Simulation summary

DFT (r2SCAN) predicts that hexagonal Zn2InAlO5 (space group P63/mmc) (+2% biaxial strain in the (0001) plane, other dimensions held) has a ΔE vs. the undeformed cell of 10.60 meV per atom and a mean in-plane stress (negative in compression) of 7.141 GPa.
DFT-PBEsol gives orthorhombic PbMg2SeTe2 (space group Imm2) (+2% uniaxial strain along [010]) a ΔE vs. the undeformed cell of 0.753 meV per atom and a σ (uniaxial, tension positive) of 0.341 GPa.
DFT-PBE predicts that trigonal TiO2 (space group P3121) (-1% uniaxial strain along [0001]) has a ΔE vs. the undeformed cell of 0.293 meV per atom and a σ (uniaxial, tension positive) of -0.446 GPa.
DFT-PBEsol predicts that a 2D sheet of Hf2TiSe6 (-2% uniaxial strain in its plane, at right angles to a shortest lattice vector) has a ΔE vs. the undeformed cell of 3.196 meV per atom and a uniaxial membrane stress (negative in compression) of -1.364 N/m.
PET-OMat-S (machine-learned potential) predicts that trigonal AuCu5Sn6 (space group P-3m1) (+3% biaxial strain in the (10-10) plane, other dimensions held) has a ΔE vs. the undeformed cell of 15.82 meV per atom and a mean in-plane stress (negative in compression) of 4.040 GPa.
PET-MAD-S 1.6 (machine-learned potential) gives trigonal BaAlSiH (space group P3m1) (-2.4% biaxial strain in the (0001) plane, other dimensions held) a ΔE vs. the undeformed cell of 12.12 meV per atom and a mean in-plane stress (negative in compression) of -4.019 GPa.
DFT (r2SCAN) predicts that Li3N (space group P6/mmm) (+2% biaxial strain in the (0001) plane, other dimensions held) has a ΔE vs. the undeformed cell of 4.196 meV per atom and a mean in-plane stress (negative in compression) of 2.944 GPa.
MACE-MPA-0 (machine-learned potential) gives tetragonal Li2PbNAs (space group P4/mmm) (+0.5% biaxial strain in the (001) plane) a ΔE vs. the undeformed cell of 0.387 meV per atom and a mean in-plane stress (negative in compression) of 0.749 GPa.
EAM (force field) gives Zr4Al3 (space group P6/mmm) (-1.2% biaxial strain in the (0001) plane) (remark: doubtful: it relaxed to a cell whose proportions differ from the given one's by over 8%) a ΔE vs. the undeformed cell of 3.176 meV per atom and a mean in-plane stress (negative in compression) of -2.121 GPa.
PW91 gives orthorhombic Ti2ZrNbGe2Si6 (space group C222) (+1.6% biaxial strain in the (010) plane) (remark: doubtful: it includes the strain energy of another functional's geometry) a ΔE vs. the undeformed cell of -5.678 meV per atom.
DFT-PBEsol predicts that orthorhombic GaB5As6 (space group Pmm2) (-3% uniaxial strain along [001], other dimensions held) has a ΔE vs. the undeformed cell of 10.45 meV per atom and a σ (uniaxial, tension positive) of -7.120 GPa.
r²SCAN+D3(BJ) gives rhombohedral Sb2Te3 (space group R-3m) (+1% biaxial strain in the (0001) plane) a ΔE vs. the undeformed cell of 1.476 meV per atom and a mean in-plane stress (negative in compression) of 0.732 GPa.
MACE-MPA-0 (machine-learned potential) predicts that monoclinic In6Sn (space group C2/m) (+1.5% biaxial strain in the (001) plane) (remark: doubtful: it relaxed to a cell whose proportions differ from the given one's by over 8%) has a ΔE vs. the undeformed cell of 0.763 meV per atom and a mean in-plane stress (negative in compression) of 0.361 GPa.
PET-OMat-S (machine-learned potential) gives orthorhombic MnFeCo2Ni4 (space group Pmm2) (+0.5% biaxial strain in the (010) plane) a ΔE vs. the undeformed cell of 0.336 meV per atom and a mean in-plane stress (negative in compression) of 0.954 GPa.
rigid-ion Morse (force field) gives orthorhombic Si2GeO6 (space group C222) (-1.2% biaxial strain in the (100) plane) a ΔE vs. the undeformed cell of 2.568 meV per atom and a mean in-plane stress (negative in compression) of -2.287 GPa.
DFT (LDA) predicts that rhombohedral ordered AlAs0.5Sb0.5 (space group R3m) (+3% uniaxial strain along [11-20]) has a ΔE vs. the undeformed cell of 6.310 meV per atom and a σ (uniaxial, tension positive) of 2.589 GPa.